{"compound": "ordered Hg0.5Zn0.5S0.5Te0.5", "space_group": "P3m1", "system": "pressure: 3 GPa", "method": "Stillinger-Weber (force field)", "lowest zone-centre optic mode frequency (negative when imaginary) [cm⁻¹]": 65.58}
{"compound": "InB3P4", "space_group": "R3m", "method": "GFN1-xTB (tight binding)", "lowest zone-centre optic mode frequency (negative when imaginary) [cm⁻¹]": 32.67}
{"compound": "Ga8P5N2Sb", "space_group": "R3m", "method": "PET-OMAD-S (machine-learned potential)", "lowest zone-centre optic mode frequency (negative when imaginary) [cm⁻¹]": 30.12}
{"compound": "zinc silicon nitride", "space_group": "R3m", "system": "in the ZnGeN2 lattice", "method": "PBE", "lowest zone-centre optic mode frequency (negative when imaginary) [cm⁻¹]": 170.9}
{"compound": "ordered MgHf0.5Zr0.5O3", "space_group": "Fm-3m", "method": "PBEsol", "lowest zone-centre optic mode frequency (negative when imaginary) [cm⁻¹]": -301.3}
{"compound": "Li2SnN2", "space_group": "P-3m1", "method": "r²SCAN+rVV10", "lowest zone-centre optic mode frequency (negative when imaginary) [cm⁻¹]": 264.7}
{"compound": "ordered Si0.5Ge0.5", "space_group": "P-6m2", "method": "GFN1-xTB (tight binding)", "lowest zone-centre optic mode frequency (negative when imaginary) [cm⁻¹]": 62.50}
{"compound": "La3BiAl2O9", "space_group": "P4/mmm", "method": "MACE-MPA-0 (machine-learned potential)", "lowest zone-centre optic mode frequency (negative when imaginary) [cm⁻¹]": -295.4}
{"compound": "CuSnAlAs2", "space_group": "Pmmm", "method": "SevenNet-l3i5 (machine-learned potential)", "lowest zone-centre optic mode frequency (negative when imaginary) [cm⁻¹]": -55.01}
{"compound": "VS2", "system": "sheet", "method": "PET-OMat-S (machine-learned potential)", "lowest zone-centre optic mode frequency (negative when imaginary) [cm⁻¹]": 207.0}
{"compound": "BaAl2TiO6", "space_group": "P21/m", "method": "rigid-ion Morse (force field)", "lowest zone-centre optic mode frequency (negative when imaginary) [cm⁻¹]": -96.68}
{"compound": "CoCu", "space_group": "P6_3/mmc", "method": "PET-OMat-S (machine-learned potential)", "lowest zone-centre optic mode frequency (negative when imaginary) [cm⁻¹]": 85.66}